At the DFT (r2SCAN) level, a zinc dopant on a gallium site (ZnGa) in CoFeGaRh (space group F-43m, #216) (sublattice concentration 1/8) shows a ΔE_sub of 0.59 eV.